## Y3CTe (space group Cmcm, no. 63)
PBEsol+SOC results
density of states N(E) averaged over approximately E_F ± 0.4 eV: 0.784 states/eV per atom

## Ir2Si (space group Pnma, no. 62), Cu_Si center, Cu doping level: 12.5%
HSE results
density of states N(E) averaged over approximately E_F ± 0.4 eV: 0.308 states/eV per atom

## Mo2C (space group P-31m)
GGA-PBEsol results
density of states N(E) averaged over approximately E_F ± 0.4 eV: 0.653 states/eV per atom

## NbZr3O (space group R-3m, no. 166), N_O center, substitution level 1/7
HSE results
density of states N(E) averaged over approximately E_F ± 0.4 eV: 0.504 states/eV per atom

## Co2NiAl (space group P4/mmm), Ga substituting for Al, 1 in 8
GGA-PBEsol results
density of states N(E) averaged over approximately E_F ± 0.4 eV: 1.187 states/eV per atom
spin polarisation in the vicinity of the Fermi level: -62.28 %
net μ_spin per cell: 22.61 Bohr magnetons
largest single-site spin moment (m_max): 1.350 Bohr magnetons

## Ga2Au2MgSr (space group C2/m, no. 12)
GGA-PBEsol results
density of states N(E) averaged over approximately E_F ± 0.4 eV: 0.361 states/eV per atom

## Ga3Ni4Mg (space group R-3m, no. 166)
optPBE-vdW results
density of states N(E) averaged over approximately E_F ± 0.4 eV: 0.498 states/eV per atom

## Ag3MgCa4 (space group P4/mmm, no. 123), Li_Ag center (site 2 of 3), substitution level 1/12
GGA-PBEsol results
density of states N(E) averaged over approximately E_F ± 0.4 eV: 0.737 states/eV per atom